First-principles data

Crystal	Symmetry	Case	Functional	Remark	Result
Ru(0001) surface with a 1/4 ML p(2×2) oxygen adlayer in hcp hollow sites	-	C atom (bonded to 3 H and Al; one of 2 alike) of intact adsorbed AlMe2Cl, adsorbed at an areal density of 0.99/nm²	PBEsol ΔSCF on r2SCAN+rVV10 geometries	not checked against measurements	ΔEB(C 1s) relative to C bound to 3 H and Al in gaseous Me2AlCl, after adding the work function Φ of the adsorbate-free surface -1.86 eV
amorphous Ga-Zn oxide (Ga:Zn = 5:1)	-	O atom (bonded to 3 Ga; 3.11 Å from the defect) at interstitial H (charge -1; as a hydroxyl; nearest metals Ga at 2.4 Å, Ga at 2.6 Å, Ga at 2.6 Å, Ga at 2.8 Å and Zn at 2.8 Å)	LAK on r2SCAN geometries	such values missed their lab check; a learned potential made the glass; it may ionize in a larger cell; metals trap two of the electrons, and in HSE06 such forms are almost never as stable as charge +1; includes a lasting rearrangement of the glass	¹⁷O QCC (C_Q) 5.04 MHz
α-cristobalite SiO2(101) with 4.9 single silanols per nm²	-	reaction O-H* + SiMe3(OEt) → O-SiMe3* + EtOH (first ligand exchange), 1.63 nm² cell	transition-state theory on r2SCAN+rVV10	this method missed its lab check on barriers	log₁₀ of the first-order rate constant for reaction from the adsorbed state, in s⁻¹, at 100 °C -6.1; log₁₀ of the first-order rate constant for reaction from the adsorbed state, in s⁻¹, at 200 °C -2.4; log₁₀ of the first-order rate constant for reaction from the adsorbed state, in s⁻¹, at 300 °C 0.0; log₁₀ of the first-order rate constant for reaction from the adsorbed state, in s⁻¹, at 400 °C 1.6
w-Ga0.75Sc0.25N:La with La at 8.33% of cation sites	-	zero pressure, one Ga32Sc12La4N48 SQS	LDA	not checked against measurements	static dielectric tensor component ε11 = ε22 at constant strain (3 ∥ c) 12.33; static dielectric constant along c at fixed strain 15.80
amorphous InGaZnO4 (a-InGaZnO4)	-	O atom (bonded to 1 In, 1 Ga and 2 Zn; 3.94 Å from the defect) at an O vacancy (charge +2; the missing O was bonded to 1 In and 3 Zn; nearest metals Zn at 2.0 Å, In at 2.2 Å, Zn at 2.4 Å, Zn at 2.7 Å and Zn at 3.3 Å)	r²SCAN	such values missed their lab check; a learned potential made the glass; includes a lasting rearrangement of the glass; the sign means little, as η is near 1	¹⁷O QCC (C_Q) 2.88 MHz; quadrupolar asymmetry 0.94
near-interfacial V_O defect with one Cl atom added, a-SiO2 on a-InGaZnO4, model #2	-	depth in a-InGaZnO4 = 2.3 Å, relative to interface 1	HISS	one site in one model; not checked against measurements	binding energy of Cl relative to a free Cl atom (positive if bound), charge state +1 before and after binding 4.00 eV
pristine Ir(111)	-	S atom (in OS; bonded to O, and to 2 Ir of the surface) of reacted SOCl2 (split into OS (on Ir) and 2 × Cl (on Ir)), adsorbed at an areal density of 0.98/nm²	RPBE ΔSCF on r2SCAN+rVV10 geometries	other products may be lower	S 2p3/2 binding energy (referenced to the Fermi level, calibrated to one measured line) 163.40 eV
amorphous oxide with a metal composition of In:Ga:Zn = 3:1:2	-	Zn atom (bonded to 4 O; 3.89 Å from the defect) at interstitial H (charge -1; as H on metal; nearest metals In at 1.8 Å, Ga at 2.2 Å, Zn at 2.3 Å, In at 3.1 Å and In at 3.3 Å)	HSE06 on r2SCAN geometries	such values missed their lab check; a learned potential made the glass; usually not the lowest form at this charge	electric quadrupole interaction constant C_Q(⁶⁷Zn) 25.8 MHz
gaseous AlMe(OAc)	-	name: (acetato)(methyl)aluminium	ωB97M-V//ωB97X-D3(BJ)	-	Al 3p character of the orbital vacated on vertical ionization 39 %; Al 3s character of the orbital vacated on vertical ionization 33 %; C 2p character of the orbital vacated on vertical ionization 12 %; O 2p character of the orbital vacated on vertical ionization 4 %; proportion of the orbital losing an electron on vertical ionization that is not described by the free atoms' occupied shells 7 %; RMS radius of the vertically ionized orbital 1.8 Å
intralayer interstitial Fe in free-standing monolayer WSe2 (2H phase)	-	-	r2SCAN+rVV10	the same atoms are lower as another defect; such values missed their lab check	(2+/1+) level relative to the valence band maximum -0.56 eV; (2+/1+) level's depth below the conduction band minimum 2.26 eV; (+2/+1) transition level referenced to vacuum -5.90 eV; (1+/0) level relative to the valence band maximum 0.55 eV; donor ionization energy (1+/0) 1.15 eV; (+1/0) transition level referenced to vacuum -4.80 eV
CsCl-type ScAg	-	-	RPBE + Boltzmann transport	the same calculation in r2SCAN missed its lab check	phonon contribution to the electrical resistivity at 295 K 18.4 μΩ·cm; phonon contribution to the electrical resistivity at 373 K 23.4 μΩ·cm; phonon contribution to the electrical resistivity at 673 K 42.2 μΩ·cm
monolayer NbOBr2 in the NbOI2 structure	-	at -2% strain along the halogen-bridged axis with the other axis held, in a form with no polar shift, on the polar form's lattice	r2SCAN+rVV10	not checked against measurements	total energy minus that of the polar form 30.61 meV per 8-atom cell
the gas-phase reaction CuI2 → CuI + I	-	-	PBE0-D3(BJ)	spin-orbit coupling is treated only roughly	Cu-L bond length in the reactant (L = leaving ligand, bound through I) 2.361 Å; cumulative Wiberg-Mayer bond order of the leaving ligand to the remaining fragment 0.71; k_rel (relaxed force constant) of the bond undergoing dissociation 172 N/m; q_Bader(leaving ligand) in the reactant -0.26 e; unrelaxed electronic dissociation energy 190 kJ/mol
H at an interstitial site in amorphous In-Zn oxide (In:Zn = 1:5 at. ratio)	-	-	HSE06 (relaxed in HSE06)	a learned potential made the glass; not checked against measurements; the RPA puts such levels lower in energy; some of its traps are shallow in r2SCAN, and may ionise in a larger cell	spread (1σ) of the +1/-1 defect transition level over sites 0.22 eV; SD of the (+1/-1) CTL over sites, with any downhill hop taken in both charge states 0.26 eV
orthorhombic Sb2Se3	Pnma	Y on Sb's site, on the 4c site with 6 Se neighbours at a mean 2.95 Å	DD-RSH-CAM	the carriers may be the host's own; a charge may not be stable	(2+/0) level relative to the valence band maximum 0.29 eV; (2+/0) level's depth below the conduction band minimum 1.11 eV; (0/2−) level relative to the valence band maximum 1.31 eV; (0/2−) level's depth below the conduction band minimum 0.09 eV
amorphous indium-magnesium oxide with a cation ratio of In:Mg = 5:1	-	-	HSE06	a learned potential made the glass; not checked against measurements	In character of the highest occupied state 6 %; Mg character of the highest occupied state 1 %; O character of the highest occupied state 93 %
scandium monosilicide (ScSi)	Cmcm, no. 63	Si monovacancy (V_Si)	RPBE + dilute-defect thermodynamics	not checked against measurements; it's magnetic in only some functionals	effective E_f of the defect in stoichiometric material at low T 1.94 eV
O at an interstitial site in amorphous In-Ga oxide (In:Ga = 3:1 at. ratio)	-	at a site where it rests at charge 0 as a peroxide ion, with O bonded to In at 2.18 Å, In at 2.20 Å, In at 2.37 Å, and O bonded to Ga at 2.14 Å, In at 2.19 Å, Fermi level at the conduction band minimum, against ½O2	HSE06	a learned potential made the glass; not checked against measurements, and a related check on crystals missed; one site in one model	defect formation energy, q = 0 1.02 eV; defect formation energy, q = -2 0.05 eV
an isolated pair of neutral P and Bi atoms	-	lowest electronic state found, relative to the separate atoms	scalar-relativistic LDA	not checked against measurements; lacks spin-orbit coupling, which matters here	pair potential V(r) at r = 1.6 Å 8.641 eV; pair potential V(r) at r = 1.8 Å 0.115 eV; pair potential V(r) at r = 2 Å -3.446 eV; pair potential V(r) at r = 2.2 Å -4.524 eV
FSG (SiOF) with 7 at.% F (modeled as Si36F8O68)	-	reaction Si-F + H2 → Si-H + HF of one molecule with one Si-F bond, at one 1.58 Å bond picked as typical, with the attacked Si bonded to F at 1.58, O at 1.60, O at 1.61 and O at 1.61 Å, and the leaving F to 1 Si, at the transition state	r2SCAN+rVV10	the glass is a bond-switching model	partial charge of the attacked silicon from Bader analysis 3.21 e; QTAIM charge of the leaving F atom -0.77 e; AIM charge on the attacking hydrogen atom from the reactant molecule -0.53 e; q_Bader(transferred H) 0.52 e
the reaction Cu(hfac)(vtms)* → Cu(hfac)* + vtms* on Al-terminated θ-CuAl2(001) precovered with 5.5 CH3 per nm²	-	1.83 nm² cell, hfac: hexafluoroacetylacetonate, vtms: vinyltrimethylsilane, SiC5H12	harmonic transition-state theory on optB88-vdW//rev-vdW-DF2	the same calculation in rev-vdW-DF2 missed its lab check on clean surfaces' barriers; the surface itself rearranges; the layer rearranges into a higher form than its reference, and a lower one may exist; it may split as it lands; the saddle has no imaginary mode on a rigid slab; may be too fast, as any rise to the separated fragments isn't counted; further bonds break past the saddle	base-10 logarithm of the forward reaction rate constant in s⁻¹ at 200 °C 2.4; base-10 logarithm of the forward reaction rate constant in s⁻¹ at 300 °C 4.4; base-10 logarithm of the forward reaction rate constant in s⁻¹ at 400 °C 5.9
gas-phase reaction [Ti(CF3)4]2 → 2 Ti(CF3)4	-	-	a collision-limit estimate on PBE0-D3(BJ)	not checked against measurements; the functionals disagree widely; a species has a lower, rearranged form; at the collision or kT/h limit	log10 k∞ (s⁻¹), upper bound, 300 °C 13.1; log10 k∞ (s⁻¹), upper bound, 400 °C 13.1
amorphous HfO2 with 6.7 OH per 100 Å² of surface	-	reaction C6H9* + H* → BuCCH at a full inhibitor layer of 1-hexyne (bound by BuCCH + OH* → C6H9* + H2O; 5.0 per nm²), slab cell with a surface area of 1.19 nm²	transition-state theory on optB88-vdW//r2SCAN+rVV10	r2SCAN+rVV10 missed its lab check on layers' densities and losses; one patch of a glass that a learned potential made; the reference surface relaxed to a lower form	kB T² d ln k_fwd/dT at 250 °C 0.51 eV; lg(k_forward/s⁻¹) at 250 °C 8.7; log10 of the reverse rate constant in s⁻¹ at 250 °C 5.7; log10 of the rate coefficient for desorption of the gaseous product in s⁻¹ at 250 °C 11.1
an isolated pair of neutral Cd and Hf atoms	-	lowest electronic state found, classical scattering by the repulsive part of the potential, by centre-of-mass energy	scalar-relativistic MP2	not checked against measurements	transport cross section at 100 eV 5.24 Å²; transport cross section at 300 eV 3.38 Å²